compound & case & method & remark & result \\
\hline
amorphous In-Zn-O with In:Zn = 1:3 & O atom (bonded to 1 In and 3 Zn; 3.07 Å from the defect) at an O vacancy (charge 0; the missing O was bonded to 1 In and 3 Zn; nearest metals Zn at 1.8 Å, Zn at 1.9 Å, In at 2.2 Å, Zn at 2.8 Å and Zn at 3.4 Å) & HSE06 on r2SCAN geometries & such values missed their lab check; a learned potential made the glass & C_Q(¹⁷O) 2.89 MHz \\
amorphous Ga-Zn-O with Ga:Zn = 1:1 & O atom (bonded to 1 Ga and 2 Zn; 1.47 Å from the defect) at interstitial H (charge -1; as a hydroxyl; nearest metals Ga at 2.3 Å, Zn at 2.4 Å, Zn at 2.6 Å, Zn at 2.7 Å and Zn at 2.9 Å) & DFT-r2SCAN & such values missed their lab check; a learned potential made the glass; metals trap two of the electrons & C_Q(¹⁷O) -4.38 MHz; asymmetry parameter η of the electric field gradient tensor 0.73 \\
amorphous In-Ga-Zn oxide (In:Ga:Zn = 5:1:6) & O atom (bonded to 1 In, 1 Ga and 2 Zn at 1.92 to 2.15 Å), defect-free, quenched sample 6 & LAK on r2SCAN geometries & such values missed their lab check; a learned potential made the glass & C_Q(¹⁷O) -1.97 MHz \\
non-crystalline In–Ga–Zn oxide with [In]:[Ga]:[Zn] = 1:2:1 & O atom (bonded to 1 In, 2 Ga and 1 Zn; 3.82 Å from the defect) at interstitial H (charge -1; as a hydroxyl; nearest metals Ga at 2.3 Å, Ga at 2.3 Å, Zn at 2.8 Å, Zn at 3.0 Å and In at 3.0 Å) & HSE06 on r2SCAN geometries & such values missed their lab check; a learned potential made the glass; metals trap two of the electrons, and in HSE06 such forms are almost never as stable as charge +1; includes a lasting rearrangement of the glass & C_Q(¹⁷O) -3.84 MHz \\
non-crystalline In–Ga–Zn oxide with [In]:[Ga]:[Zn] = 3:1:1 & O atom (bonded to 2 In and 1 Ga; 3.36 Å from the defect) at an O vacancy with one H 2.2 Å away (charge -1; as H on metal; the missing O was bonded to 4 In; the metals nearest to the vacant site are In at 1.8 Å, In at 2.0 Å, In at 2.4 Å, In at 2.6 Å and In at 3.7 Å) & HSE06 on r2SCAN geometries & such values missed their lab check; a learned potential made the glass; it may ionize in a larger cell; metals trap two of the electrons, and in HSE06 such forms are almost never as stable as charge +1 & C_Q(¹⁷O) 5.53 MHz \\
amorphous In-Zn-O with In:Zn = 1:2 & O atom (bonded to 1 In and 3 Zn at 1.95 to 2.13 Å), no defects, quench #6 & r2SCAN with semicore states & such values missed their lab check; a learned potential made the glass & C_Q(¹⁷O) -3.16 MHz \\
amorphous In-Zn oxide (In:Zn = 5:1) & O atom (bonded to 3 In and 1 Zn; 3.17 Å from the defect) at interstitial H (charge -1; as H on metal; nearest metals In at 1.9 Å, In at 1.9 Å, In at 3.2 Å, In at 3.2 Å and In at 3.5 Å) & DFT-r2SCAN & such values missed their lab check; a learned potential made the glass; usually not the lowest form at this charge; includes a lasting rearrangement of the glass & C_Q(¹⁷O) -1.62 MHz; asymmetry parameter η of the electric field gradient tensor 0.84 \\
non-crystalline In–Ga–Zn oxide with [In]:[Ga]:[Zn] = 2:1:1 & O atom (bonded to 1 In, 1 Ga and 1 Zn; 2.80 Å from the defect) at interstitial H (charge -1; as a hydroxyl; nearest metals Zn at 2.4 Å, Zn at 2.4 Å, Ga at 2.8 Å, In at 2.9 Å and Ga at 3.0 Å) & DFT-r2SCAN & such values missed their lab check; a learned potential made the glass; it may ionize in a larger cell; metals trap two of the electrons, and in HSE06 such forms are almost never as stable as charge +1 & C_Q(¹⁷O) 5.25 MHz; asymmetry parameter η of the electric field gradient tensor 0.33 \\
amorphous Ga-Zn-O with Ga:Zn = 2:1 & O atom (bonded to 3 Ga at 1.82 to 1.99 Å), no defects, quench #3 & r2SCAN with semicore states & such values missed their lab check; a learned potential made the glass & C_Q(¹⁷O) 5.50 MHz \\
amorphous In-Zn-O with In:Zn = 1:5 & O atom (bonded to 1 In and 3 Zn; 3.66 Å from the defect) at interstitial H (charge -1; as a hydroxyl; nearest metals Zn at 2.3 Å, Zn at 2.5 Å, Zn at 2.5 Å, Zn at 2.5 Å and In at 2.8 Å) & DFT-r2SCAN & such values missed their lab check; a learned potential made the glass; it may ionize in a larger cell; metals trap two of the electrons, and in HSE06 such forms are almost never as stable as charge +1; includes a lasting rearrangement of the glass & C_Q(¹⁷O) -2.57 MHz; asymmetry parameter η of the electric field gradient tensor 0.33 \\
amorphous In-Ga oxide (In:Ga = 1:1) & O atom (neighbours Ga at 1.85 Å (which has 4 O), In at 2.10 Å (5 O), In at 2.18 Å (6 O); 3.98 Å from the defect) at an O vacancy (charge +2; the missing O was bonded to 3 Ga; nearest metals Ga at 2.0 Å, Ga at 2.2 Å, Ga at 2.3 Å, Ga at 3.2 Å and In at 3.5 Å) & HSE06 on r2SCAN geometries & such values missed their lab check; a learned potential made the glass & C_Q(¹⁷O) 6.58 MHz; asymmetry parameter η of the electric field gradient tensor 0.35 \\
amorphous Ga-Zn-O with Ga:Zn = 1:5 & O atom (bonded to 1 Ga and 3 Zn; 3.32 Å from the defect) at interstitial H (charge -1; as a hydroxyl; nearest metals Zn at 2.3 Å, Zn at 2.4 Å, Zn at 2.6 Å, Ga at 2.6 Å and Zn at 2.6 Å) & HSE06 on r2SCAN geometries & such values missed their lab check; a learned potential made the glass; metals trap two of the electrons, and in HSE06 such forms are almost never as stable as charge +1; includes a lasting rearrangement of the glass & C_Q(¹⁷O) -1.25 MHz \\